Simulation summary

MnGaSi (#74) by r2SCAN meta-GGA -> magnetic moment per atom 0.00 μB/atom
MnFeIn2O6 (#187) by LDA+U -> GBT spin-spiral twist rate 712 ° per nm
GaRuO3 (#13) by r2SCAN meta-GGA -> ΔE_f -1.49 eV/atom
Hf3P2S3 (#10) by r2SCAN+rVV10 -> volume per atom 21.5 Å3/atom
Ni3SnO5 (#14) by r2SCAN+U+rVV10 -> volume per atom 10.2 Å3/atom
SmAlSF4 (P-1) by r2SCAN+rVV10 -> ΔE_f -3.57 eV/atom
HfTiMnNiSi2 (#157) by PBEsol+DMFT at 600 K with a fixed double counting -> magnetic-ion contribution to the states at the poorer edge of the DMFT gap (0 if there is no gap or a wide band sets it) 0.00 %
SrSc12S19 (#194), (0001) face by r2SCAN meta-GGA -> surface energy γ 0.64 J/m^2
Fe2VO5 (P-1) by r2SCAN+U -> magnetic moment per atom 0.00 μB/atom
Zr4PtSi4 (#38) by r2SCAN meta-GGA -> ΔE_f -1.06 eV/atom
YMo5 (P4/mmm) by r2SCAN meta-GGA -> ΔE_f 0.20 eV/atom
chalcopyrite copper indium selenide (#122) by r2SCAN+rVV10 -> ΔE_f -0.54 eV/atom; vs observed: formation enthalpy -200 kJ/mol
CsRbAu2 (R-3m) by r2SCAN meta-GGA -> density 5.65 g/cm3, atomization energy per atom 2.34 eV/atom
BaCoZnAs2 (#119), double counting: fixed, bands: r2scan, kelvin: 600 by r2SCAN+DMFT at 600 K with a fixed double counting -> magnetic-ion contribution to the states at the poorer edge of the DMFT gap (0 if there is no gap or a wide band sets it) 0.00 %
TaN (P3m1) by r2SCAN meta-GGA -> density 15.17 g/cm3, energy relative to the most stable decomposition products 67 meV atom⁻¹, atomization energy per atom 7.66 eV/atom, DOS(E_F) 0.11 per eV per atom; vs observed: TaN (hexagonal, P-62m): cohesive energy 7.8 eV per atom (atomization enthalpy at 298 K, thermochemical cycle); TaN (phase not stated): density 14.1 g/cm³ (X-ray density)
ZrF4 (Cmcm), no spin by r2SCAN+rVV10 -> theoretical direct band gap 5.83 eV
Ta5Si4 (#62) by r2SCAN meta-GGA -> shear modulus of elasticity 92.5 GPa, E 243 GPa
Cr5AlC4 (#194) by DFT (PBEsol) -> largest site-resolved magnetic moment 1.09 μB, saturation magnetization 0.24 T, absolute spin polarisation at the Fermi level 26 %
Sb2SiS6 (#15) by r2SCAN meta-GGA -> ΔE_f -0.43 eV/atom
Y8Si (P-3m1) by r2SCAN meta-GGA -> volume per atom 31.9 Å3/atom
IrWO5 (#47) by r2SCAN+rVV10 (remark: the magnetic order is undecided) -> magnetic moment per atom 0.04 μB/atom
rocksalt chromium monoselenide by r2SCAN meta-GGA -> largest site-resolved magnetic moment 3.62 μB, saturation magnetization 0.00 T, absolute spin polarisation at the Fermi level 0.00 %, energy gain of the FM state over the most stable alternative spin configuration -14 meV per magnetic atom; vs observed: CrSe (phase not stated): ordered moment 2.9 μB (for Cr, in the basal plane, only the component perpendicular to c; non-collinear umbrella structure, total moment is larger, neutron diffraction)
Co5Ge (#65) by r2SCAN meta-GGA -> shear modulus of elasticity 77 GPa, E 202 GPa
GaSnNO4 (#7) by r2SCAN+rVV10 -> density 5.12 g/cm3, energy relative to the most stable decomposition products 28 meV atom⁻¹, atomization energy per atom 4.85 eV/atom